DFT results

Task: estimate the rVV10 result for MnGa2O4 in P-3m1 (remark: not the ground state).
Answer: formation energy -1.77 eV atom⁻¹

Task: estimate the SCAN result for LaSn3P4 in Pm-3m.
Answer: formation energy -0.30 eV atom⁻¹

Task: estimate the AM05 result for ordered Cd0.6Zn0.4S0.8Te0.2 in R3m, No. 160.
Answer: formation energy -0.55 eV atom⁻¹

Q: What does GGA-PBEsol give for Zn2Pb2Bi3As in C2?
A: The formation energy is 0.15 eV atom⁻¹.

Q: What does r2SCAN+rVV10 give for InNi2 in Fd-3m, No. 227?
A: The formation energy is -0.02 eV atom⁻¹.

Task: estimate the GGA-PBEsol result for GaAuMg in F-43m, No. 216.
Answer: formation energy -0.42 eV atom⁻¹

Q: What does AM05 give for NiAgCu3 in Imm2 (remark: doubtful: it includes the strain energy of another functional's geometry)?
A: The formation energy is 0.08 eV atom⁻¹.

Task: estimate the HSE06 hybrid DFT result for W2GaCuO6 in R3, No. 146.
Answer: formation energy -1.38 eV atom⁻¹

Q: What does AM05 give for SnCa3Ge2Te6 in P1, No. 1 (remark: doubtful: it includes the strain energy of another functional's geometry)?
A: The formation energy is -0.86 eV atom⁻¹.

Task: estimate the PET-OMat-S (machine-learned potential) result for ZnP in P-1.
Answer: formation energy -0.16 eV atom⁻¹

Task: estimate the optB88-vdW result for CuRuCo4Ni4 in P2/m (remark: doubtful: it includes the strain energy of another functional's geometry).
Answer: formation energy 0.08 eV atom⁻¹

Q: What does optPBE-vdW give for InAuPd2 in P4/mmm, No. 123?
A: The formation energy is -0.41 eV atom⁻¹.

Task: estimate the r2SCAN+SOC result for ordered Ti0.5Zr0.5Zn in P4/mmm, No. 123.
Answer: formation energy -0.28 eV atom⁻¹

Q: What does TPSS give for Rb2CdZn2O4 in C2/m (remark: doubtful: it includes the strain energy of another functional's geometry)?
A: The formation energy is -1.27 eV atom⁻¹.

Q: What does rMS-RPBEl give for Al3MoY2 in R-3m, No. 166?
A: The formation energy is -0.38 eV atom⁻¹.

Q: What does r2SCAN meta-GGA give for PbCdSe2 in Pmc21, No. 26?
A: The formation energy is -0.62 eV atom⁻¹.

Task: estimate the rVV10 result for ordered CuIn0.5Ga0.5Se2 in I-4, No. 82 (remark: doubtful: it includes the strain energy of another functional's geometry).
Answer: formation energy -0.41 eV atom⁻¹

Task: estimate the r2SCAN meta-GGA result for GaRbTe2 in I4/mcm, No. 140.
Answer: formation energy -0.85 eV atom⁻¹

Q: What does BEEF-vdW give for V4W3Ta2 in P-3m1, No. 164?
A: The formation energy is -0.03 eV atom⁻¹.

Q: What does r2SCAN meta-GGA give for RhScLa in P4/nmm, No. 129?
A: The formation energy is -0.68 eV atom⁻¹.

Task: estimate the DFT-LDA result for Ti3Pt2PdZn2Al in Amm2 (remark: doubtful: it includes the strain energy of another functional's geometry).
Answer: formation energy -0.74 eV atom⁻¹

Task: estimate the PET-MAD-S 1.6+D3(BJ) (machine-learned potential) result for Zn3BeSeS3 in Pmm2, No. 25.
Answer: formation energy -1.05 eV atom⁻¹

Task: estimate the r2SCAN meta-GGA result for BiCuMgK3O6 in C2, No. 5.
Answer: formation energy -1.53 eV atom⁻¹

Q: What does PET-OMat-S (machine-learned potential) give for MgCd4S2Se3 in R3m?
A: The formation energy is -0.76 eV atom⁻¹.